compound & symmetry & system & method & remark & change in relaxed ideal work of fracture per Zr atom (energy at the new surface minus that in the bulk, negative if embrittling) [eV] & relative change in relaxed work of separation with respect to the pure crystal [%] \\
\hline
Cu (copper) & No. 225 & brittle cleavage along a (100) sheet of Zr solutes occupying Cu lattice sites, Zr areal density 3.92 nm⁻², i.e. 1 per 4 in-plane primitive cells, uncharged cell, interlayer spacing 1.79 Å at the cut & r2SCAN+rVV10 on r2SCAN geometries & the same calculation in r2SCAN missed its lab check & -0.65 & -10.0 \\